Computed values

When the recoil ejection of H from the surface of initially bare W(110), then modified (added H: 1.2 per nm²) (kick along the outward normal to the H atom, which has 3 H-W bonds to the surface and is outermost, 0.85 nm² cell at 0 K) is calculated with r²SCAN molecular dynamics (remark: this method missed its lab check on differences between elements' cohesive energies), the threshold recoil energy is 3.19 eV and the ratio of the threshold recoil energy to the frozen-atom removal energy is 1.01.